Simulation summary

We ran r2SCAN+rVV10 on CaLaAgTe2Se (Cmcm) and found that its me* along a is 0.47 m₀, its electron m* (∥ c) is 1.2 m₀ and its effective mass of electrons along the crystallographic b axis is 1.3 m₀.

We ran r2SCAN+rVV10 on K2SrPaS4 (P2/m, no. 10) and found that its electron m* at 3° relative to [101] is 4.6 m₀, its effective mass of electrons along the crystallographic b axis is 4.7 m₀ and its effective electron mass m*e (∥ [10−1]) is 21 m₀.

We ran r2SCAN+U on Ac3Al2TiO9 (C2/m, no. 12) and found that its effective mass of electrons along the crystallographic b axis is 1.2 m₀, its electron m* at 21° relative to [101] is 1.5 m₀ and its effective electron mass m*e (∥ [10−1]) is 15 m₀.

We ran r2SCAN+rVV10 on K2Hg3Sn2S8 (Aea2) and found that its me* along a is 0.31 m₀, its effective mass of electrons along the crystallographic b axis is 0.32 m₀ and its electron m* (∥ c) is 0.61 m₀.

When MgTeO3·6H2O (R3, no. 146) is calculated with r2SCAN+rVV10, the me* (∥ ab) is 2.5 m₀ and the electron m* (∥ c) is 1.6 m₀.

When BaAg2Se2 (Pnma, no. 62) is calculated with r2SCAN+rVV10, the effective mass of electrons along the crystallographic b axis is 0.15 m₀, the electron m* (∥ c) is 0.24 m₀ and the me* along a is 0.28 m₀.

We ran r2SCAN+rVV10 on C22H20N2O8 (P-1, no. 2) and found that its effective mass of electrons at an angle of 6° to the crystallographic b axis is 2.7 m₀, its electron eff. mass (9° off the (100) normal) is 6.2 m₀ and its conduction-band effective mass at 6° from the c axis is 16 m₀.

When K3Sc3NpS8 (R-3m, no. 166) is calculated with r2SCAN+rVV10, the me* (∥ ab) is 2.4 m₀.